Computed values

Formula  Space group  System  Theory  Result
HfPtCu2  P4/mmm  -  HSE06 hybrid DFT  calculated band gap 0.00 eV
CrSbF6  R-3  +3% shear strain between [1-100] and [0001]  DD-r2SCANH  largest spin moment on one atom 2.614 μB